DFT results

[AM05] NbHfSi [#46]: DOS near E_F (about ±0.2 eV) = 0.590 states/eV per atom
[optB86b-vdW] PdNiRh4La2B2 [#139], ε_[001] = -1.5%, uniaxial: DOS near E_F (about ±0.2 eV) = 0.161 states/eV per atom